1. GaAlInN3 [No. 25], 2 + 2 superlattice: PBE calculated band gap 1.10 eV
2. Zr2GeSiS2 [No. 115]: PBEsol length of lattice vector a 3.562 Å, cell length c 7.996 Å, mass per unit volume 5.685 g/cm3, mean nearest-neighbour (NN) spacing 2.612 Å, mean Zr–neighbor distance (9 nearest neighbors) 2.743 Å
3. SnS2, sheet: PBE+D3(BJ) length of lattice vector a 3.662 Å, mean nearest-neighbour (NN) spacing 2.583 Å, thickness t measured between outermost atomic centres 2.969 Å
4. BiAsSe2Te, nanosheet, two layers, parallel, Te over Bi: PBE+D3(BJ) adhesion energy between the two layers 0.385 J/m^2
5. AlIn3As2P2 [No. 8], 2 + 2 superlattice: revPBE conduction-band effective mass 0.04 m_e
6. NbTaAg2O6 [No. 155], 2 + 2 superlattice: LAK conduction-band effective mass 0.51 m_e
7. MoReW6 [No. 10], 1 + 1 superlattice: revPBE calculated band gap 0.00 eV
8. ThSiTe [No. 139]: r2SCAN mean atomic volume 26.9 Å3/atom
9. Ta2TiHfN4 [No. 25], 1 + 1 superlattice: PET-MAD-S 1.6 (machine-learned potential) polycrystalline shear modulus in the Voigt-Reuss-Hill approximation 193.6 GPa, modulus of elasticity (Hill average) 464.3 GPa, VRH Poisson's ratio 0.199, vL (polycrystal) 6.369 km/s, polycrystalline transverse sound velocity 3.904 km/s, elastic Debye temperature θD 585.4 K
10. dibismuth tritelluride, nanosheet, two layers, turned 180°, Te over Te: LDA ionisation energy 5.31 eV
11. Ag2YInTe4 [I-4], 1 + 1 superlattice: PBE mean atomic volume 37.1 Å3/atom
12. InTlCu2Se2S2 [No. 5], 1 + 1 superlattice: PET-OMat-S (machine-learned potential) K0 54 GPa
13. B2CTe, sheet, two layers, parallel, B over Te: rev-vdW-DF2 density of states within about 0.2 eV of the Fermi energy 0.225 states/eV per atom, adhesion energy between the two layers 0.699 J/m^2
14. BaCaNb2O6 [Amm2]: r2SCAN ΔEf -3.10 eV per atom
15. gallium monoselenide, nanosheet, two layers, turned 180°, Se over a hollow: r²SCAN+D3(BJ) ionisation energy 5.71 eV
16. TaSe2, sheet, two layers, turned 180°, Se over Ta: PBE+D3(BJ) electron work function 5.39 eV